Simulation summary

Q: What does GGA-PBEsol give for the band of the Si-Si stretch of SiH bonded to two Cl and Si (mixed with the motion of the slab's own bonds; symmetric Si-Cl stretch of Cl bonded to Si; one mode per cell) at the reacting site after the step SiH2Cl2(g) → SiHCl2* + H* (at the two atoms of one dimer (bare Si and bare Si)) on clean Si0.5Ge0.5(001)-2×1 (2.5 nm² cell) (remark: not checked against measurements; the product may have lower forms; rough, from few k-points)?
A: The I_IR per cell (in-plane, x + y) is 4.5 km/mol.

Task: estimate the optB88-vdW//rev-vdW-DF2 result for *MoF6 → *MoF5 + *F on t-MoSi2(112) (tetragonal phase, Si-terminated) (remark: this method puts whole depositions too far uphill).
Answer: reaction energy with each species adsorbed separately -1.14 eV

Task: estimate the PBE0-D3(BJ)//ωB97X-D3(BJ) result for the gas-phase dissociative ionization e⁻ + Mo(EtCp)(CO)2 → Mo(CO)2⁺ + EtCp + 2 e⁻ (remark: not checked against measurements).
Answer: minimum energy thermochemically required for the reaction at 0 K 11.39 eV

Q: What does PBEsol on HSE06 geometries give for a Cr-on-Ga substitution in wurtzite GaN (space group P63mc, no. 186) (charge +1, spin 1, about C3v symmetry, nucleus: Ga with 4 N at 1.93 to 1.99 Å, 3.2 Å from the atom with the most spin, mean of 6 alike)?
A: The ⁶⁹Ga quadrupole coupling constant is 14.6 MHz and the spin density integrated over the atom's Voronoi cell is 0.009 electrons.

Task: estimate the transition-state theory on r²SCAN+rVV10 result for the reaction O-H* + Ru(tmm)(CO)3 → O-Ru(CO)3(tmm·H)* (Ru(tmm)(CO)3 = tricarbonyl(trimethylenemethane)ruthenium) at a full inhibitor layer of aniline (bound by aniline + OH* → C6H6N* + H2O; 4.2 per nm²), less one molecule per cell, on Cu2O(100) surface bearing 5.6 bridging OH groups per nm², representing the native oxide of copper (lateral cell area 1.43 nm², under 10 Pa of gas) (remark: not checked against measurements; from a constrained structure, not a true saddle; with estimated vibrations).
Answer: log10 of the forward prefactor in s⁻¹ at 250 °C, with the adsorbed state as the initial state 12.9 and decadic logarithm of the rate coefficient in s⁻¹ for reaction out of the adsorbed state at 250 °C -4.0

Task: estimate the transition-state theory on optB88-vdW//r²SCAN+rVV10 result for butanethiol adsorbed on Cu(100), with half a layer of Cl in fourfold hollows (c(2×2)) (in-plane cell area 1.01 nm²) (remark: not checked against measurements).
Answer: common logarithm of k_des in s⁻¹ for the molecularly adsorbed species leaving intact at 150 °C 11.3, common logarithm of k_des in s⁻¹ for the molecularly adsorbed species leaving intact at 250 °C 12.3 and common logarithm of k_des in s⁻¹ for the molecularly adsorbed species leaving intact at 350 °C 12.9

Q: What does ωB97M-V//ωB97X-D3(BJ) give for the gas-phase ion-pair formation e⁻ + SiMe(NH2) → Si(NH2)⁺ + CH3⁻ + e⁻ (remark: not checked against measurements)?
A: The minimum energy thermochemically required for the reaction at 0 K is 9.75 eV.

Task: estimate the B2GP-PLYP-D3(BJ)//ωB97X-D3(BJ) result for gaseous TaH2Cl3 (name: trichlorodihydridotantalum) (remark: not checked against measurements).
Answer: vertical IP 10.59 eV, adiabatic ionization energy (AIE) including structural rearrangement of the cation 8.40 eV, EA_v 1.41 eV, AEA 1.74 eV and vertical detachment energy of the anion 2.05 eV